Calculated properties

Calculations on interstitial Li in alpha-SnO (P4/nmm) with HSE06 hybrid DFT yield an E(0/+1) - E$_{VBM}$ of 0.30 eV and an E$_{CBM}$ - E(0/+1) of 0.01 eV.

Calculations on C on Si's site next to interstitial N in 4H-SiC (P63mc) with r2SCAN meta-GGA (remark: the host may rearrange around C_Si–N_i(+3); C_Si–N_i(+2) can rearrange into a lower defect; the host may rearrange around C_Si–N_i(+2); C_Si–N_i can rearrange into a lower defect) yield an E(+2/+3) - E$_{VBM}$ of -0.02 eV.

With HSE06 hybrid DFT, we obtain for a substitutional Si impurity at the N site in C$_{17}$H$_{16}$N$_{2}$ (#2) (Wyck. 2i, x/a = 0.17, y/b = 0.87, z/c = 0.19) an E(0/+1) - E$_{VBM}$ of 0.43 eV, an E$_{CBM}$ - E(0/+1) of 3.15 eV, an E(−1/0) - E$_{VBM}$ of 2.38 eV and an E$_{CBM}$ - E(−1/0) of 1.20 eV.

With HSE06 hybrid DFT, we obtain for Au on Si's site next to interstitial Mn in diamond cubic Si (Fd-3m) (remark: Au_Si–Mn_i(+2) may not be converged; at or just beyond a band edge in HSE06) an E(+1/+2) - E$_{VBM}$ of -0.07 eV and an E$_{CBM}$ - E(+1/+2) of 1.21 eV.